Calculated properties

When the point defect Cl_F in rhombohedral iron(III) fluoride (substitution level 1/24) is calculated with DFT-PBEsol (remark: not the ground state), the ΔE_sub is 2.3 eV.
When the point defect Bi_Si (site 1 of 2) in PtIrSi2 (Pmn2_1) (substitution level 1/16) is calculated with DFT-PBE, the ΔE_sub is 2.9 eV.
When the point defect Ga_Ni (site 1 of 2) in Al4Ni3Pt (P4/mmm) (substitution level 1/12) is calculated with DFT-PBE (remark: doubtful), the ΔE_sub is 1.8 eV.
We ran DFT-PBEsol on the point defect Bi_Sn (next to 4 S and 2 Se) in ordered SnS1.5Se0.5 (Ima2) (substitution level 1/8) (remark: doubtful: it includes the strain energy of another functional's geometry) and found that its ΔE_sub is 1.0 eV.
When Li substituting for Cd in CdO (Fm-3m) (1 in 16) is calculated with MACE-MPA-0 (machine-learned potential), the ΔE_sub is -0.7 eV.
When the point defect B_Ge in germanium-IV (substitution level 1/32) is calculated with PET-OMAD-S (machine-learned potential), the ΔE_sub is 0.9 eV.
We ran DFT (LDA) on the point defect Cl_Se (site 2 of 2) in Zn3S2Se (Cm) (substitution level 1/6) (remark: doubtful: it includes the strain energy of another functional's geometry) and found that its ΔE_sub is 1.1 eV.
We ran PBE+D3(BJ) on the point defect Pb_Ga in GaIn3Se2S2 (P3m1) (doped at 1 in 4, biaxially strained by -3% in the (0001) plane) (remark: doubtful) and found that its ΔE_sub is 1.5 eV.
When the point defect Si_As in CuPt-ordered GaAs0.5Sb0.5 (substitution level 1/7) is calculated with DFT-PBE, the ΔE_sub is 1.0 eV.
We ran PET-MAD-S 1.6 (machine-learned potential) on the point defect Sn_Nb in NbZr3C4 (R-3m) (substitution level 1/4) and found that its ΔE_sub is 4.4 eV.
When the point defect Ba_Y in lanthanum yttrium oxide (R32) (substitution level 1/6) is calculated with r²SCAN+rVV10, the ΔE_sub is 4.7 eV.
We ran PET-OMat-S (machine-learned potential) on the point defect Al_Si (site 1 of 5) in SnSi5C6 (Pm) (substitution level 1/10) and found that its ΔE_sub is 1.2 eV.